Computed values

Crystal	Case	Functional	Remark	Average bond distance in metal layer 1 counting inward from the surface (mean of top and bottom) [Å]	Average bond distance in metal layer 2 counting inward from the surface (mean of top and bottom) [Å]	Average bond distance in metal layer 3 counting inward from the surface (mean of top and bottom) [Å]
isolated slab with 6 metal-atom layers built from bulk P42/nmc ZrO₂ in the (001) orientation	indexed on a 3.6 × 3.6 × 5.2 Å cell, with 1 HCl taken up on each face per 26 Å² cell	r2SCAN+rVV10	not checked against measurements; the film left that phase as it relaxed, and what it became depends on the search	2.144	2.119	2.124
slab model of the orthorhombic Pbcn HfO₂ (100) surface (free-standing, 6 cation layers)	indexed on a 4.9 × 5.7 × 5.2 Å cell, with 1 × (O replaced by NH) on each face per 30 Å² cell	r2SCAN+rVV10	not checked against measurements	2.056	2.117	2.083
a free-standing (010) film of 6 cation layers cut from polar orthorhombic (Pca21) Hf0.5Zr0.5O2	polar axis c, Hf and Zr in alternate planes, with 2 × (O added as a peroxide) on each face per 27 Å² cell	r2SCAN+rVV10	not checked against measurements	2.111	2.139	2.139